CaSi (Pnma, no. 62); r2SCAN; ρ × λ (worst axis): 59.6 ×10⁻¹⁶ Ω m²
CaIn3Ga (C2/m, no. 12); r2SCAN; volume-specific absorption cross-section σ_abs/V of a small sphere in H₂O (400–700 nm): 9.8 μm²/μm³; volume-specific absorption cross-section σ_abs/V of a small sphere in H₂O (700–1350 nm): 2.6 μm²/μm³